The band of the C-H stretch of CH3 bonded to C (the higher in wavenumber of 2 such; one mode per cell) at the reacting site after the step ZnEt2 → ZnEt* + Et* on clean Mo(110) surface (1.1 nm² surface cell) was studied in rev-vdW-DF2 (remark: such values missed their lab check in r2SCAN+rVV10; the product may have lower forms), where its harmonic wavenumber equals 2963 cm-1.
Mn in place of Ti paired with a vacancy of O at the head-to-tail 90° domain wall on (101) in tetragonal PbTiO3 (charge 0, defect at (0.5, 0.5, 0.5) and (0.5, 0.5, 1) of the non-polar parent's cell, one defect per 89 Å² of wall) was studied in PBEsol on r2SCAN+rVV10 geometries (remark: not checked against measurements; a lower bound), where its highest overall climb for the wall to pass the defect (easier direction) equals 0.126 eV, its highest overall climb for the wall to pass the defect (harder direction) equals 0.773 eV and its barrier for the same area of wall without the defect equals 0.047 eV.
Within HSE06 on r2SCAN geometries, an O atom (bonded to 2 Ga and 1 Zn; 3.59 Å from the defect) at an O vacancy (charge 0; the missing O was bonded to 2 Ga and 2 Zn; nearest metals Ga at 1.6 Å, Ga at 1.8 Å, Zn at 2.5 Å, Zn at 2.6 Å and Zn at 2.8 Å) in gallium zinc oxide (amorphous, 2 Ga per 1 Zn) (remark: such values missed their lab check; a learned potential made the glass) is found to have a quadrupole coupling C_Q of ¹⁷O of 4.31 MHz.
The band of the rock of CH3 bonded to N (mixed with the antisymmetric N-C stretch of CH3 bonded to N; the 2nd highest in wavenumber of 3 such; one mode per cell) at the reacting site before the step O-Hf(C5H5)(NMe2)(OH)* + H2O → O-Hf(C5H5)(OH)2* + HNMe2 (earlier: HfCp(NMe2)3 binds at O-H and loses NMe2 as HNMe2, then H2O replaces the grafted group's NMe2 with OH, releasing HNMe2) on (101)-oriented alpha-cristobalite SiO2 with 4.9 Q3 Si-OH surface sites per nm² (1.6 nm² surface cell) was studied in PBEsol (remark: not checked against measurements; rough, from few k-points), where its infrared intensity (per cell, summed over both in-plane directions) equals 1.4 km/mol.